Computed values

| Compound | System | Functional | Remark | Result |
|---|---|---|---|---|
| B and Y co-doped wurtzite AlN (4.17% and 4.17% of cation sites, respectively) | zero pressure, one Al44B2Y2N48 SQS | r2SCAN | the same calculation in HSE06 missed its lab check | calculated band gap (counting any defect levels) 4.6 eV |
| GaN:Ge with compensating cation vacancies, layered hexagonal with the layers fixed flat, cation-site fractions 18.8% Ge and 6.25% vacant | zero pressure, one Ga36Ge9N48 SQS | PBEsol | the same calculation in HSE06 missed its lab check | calculated band gap (counting any defect levels) 1.1 eV |
| La-doped wurtzite AlN with La on 33.3% of cation sites | (0001) film, in-plane biaxial strain +2%, a single quasi-random Al32La16N48 configuration | r2SCAN | the same calculation in HSE06 missed its lab check | calculated band gap (counting any defect levels) 2.1 eV |
| (010)-oriented 180° domain boundary in polar orthorhombic ZrO2, space group Pca2_1 | ε_biaxial = +2% in the plane perpendicular to the polar axis, tetragonal pattern preserved, polar layers in register | HSE06 on r2SCAN+rVV10 geometries | not checked against measurements | calculated band gap (of a single domain, on the supercell's k-mesh) 5.5 eV; calculated band gap (with the walls, on the supercell's k-mesh) 5.4 eV; valence band edge relative to a single domain's 0.11 eV; conduction band edge relative to a single domain's 0.01 eV |
| BaTiO3 crystallized in a perovskite lattice | (001) film coherently strained to SrMoO3, space group Cm | DD-PBE0 on r2SCAN+rVV10 geometries | not checked against measurements | calculated band gap 3.5 eV |
| tetragonal P42/nmc ZrO2 with Lu and Ta substituting 6.25% and 6.25% of the cations, respectively | zero pressure, one Zr28Lu2Ta2O64 SQS | r2SCAN+rVV10 | not checked against measurements | calculated band gap (counting any defect levels) 4.2 eV |
| rhombohedral perovskite KNbO3 | - | HSE06 on r2SCAN+rVV10 geometries | one mode may be slightly unstable | calculated band gap 3.6 eV |
| polar orthorhombic (Pca21) HfO2 with Zr on 50% of the cation sites, with the dopants filling adjacent cation planes in turn, normal to the polar phase's a axis | stress-free, Hf16Zr16O64 cell | LDA | - | calculated band gap (counting any defect levels) 4.0 eV |
| layered hexagonal (held flat) ZnO | clamped to the wurtzite phase's (0001) plane at 0% biaxial strain | HSE06 on r2SCAN+rVV10 geometries | this method missed its lab check | calculated band gap 2.9 eV |
| rutile TiO2 with 2 Ti replaced by Nd and 1 oxygen vacancy in a supercell of 12 formula units | lowest-energy config. found, stress σ = 0, s.g. P1 | LDA | not checked against measurements; the rutile cell is partly reconstructed; the rutile cell can't hold a distortion that may lower it; 4f levels left out | calculated band gap 2.4 eV |
| tetragonal (P42/nmc) ZrO2 with uncompensated vacancies on 3.12% of the O sites | stress-free, Zr32O62 cell | PBEsol | not checked against measurements | calculated band gap (counting any defect levels) 0.9 eV |
| B-doped wurtzite GaN with B on 4.17% of cation sites | Ga46B2N48 SQS (one configuration), (0001) film strained biaxially by +2%, homogeneous +P to -P or reverse switching through the layered hexagonal structure | HSE06 on r2SCAN+rVV10 geometries | - | calculated band gap (at the transition state) 3.1 eV |
| In-doped layered hexagonal AlN (8.33% of cation sites, layers held flat) | wz (0001) in-plane lattice, ε_∥ = -1%, 1 SQS, Al44In4N48 | r2SCAN | the same calculation in HSE06 missed its lab check | calculated band gap (counting any defect levels) 3.5 eV |
| monoclinic HfO2 (P21/c) | unstrained | HSE06 on r2SCAN+rVV10 geometries | - | calculated band gap 5.7 eV |
| tetragonal (P42/nmc) HfO2 with Ca on 3.12% of the cation sites and compensating vacancies on 1.56% of the O sites | clamped to the polar phase's (001) plane at -2% biaxial strain, in its own lowest orientation, one quasi-random Hf31CaO63 cell | HSE06 on r2SCAN+rVV10 geometries | not checked against measurements | calculated band gap (counting any defect levels) 5.8 eV |
| bilayer H-MoTe2 with 3R-type AbA BcB stacking | under a normal load of 1 GPa, stacking sequence read from the bottom, uppercase = anion | r2SCAN+rVV10 | not checked against measurements | calculated band gap 1.0 eV |